Computed values

Compound; Theory; Remark; Result
TiRu (100) (Pm-3m)/BeSiN2 (010) (Pna2_1) interface; r2SCAN+rVV10; this method failed a lab check: work of separation; work per unit area to separate the interface into two free surfaces 3.06 J m⁻²
Sr2In2O5 (100) (Ima2)/Si (100) (Fd-3m) interface; r2SCAN+rVV10; -; "work per unit area to separate the interface into two free surfaces 2.71 J m⁻²; shortest interatomic distance across the interface 1.63 Å; interfacial dipole energy -1.14 eV"
TmTl (110) (Pm-3m)/SrZn2As2 (0001) (P-3m1) interface; r2SCAN+rVV10; this method failed a lab check: work of separation; work per unit area to separate the interface into two free surfaces 1.59 J m⁻²
Y3Ge5 (001) (Fdd2)/Sc2Si2O7 (110) (C2/m) interface; r2SCAN+rVV10; this method failed a lab check: work of separation; work per unit area to separate the interface into two free surfaces 0.653 J m⁻²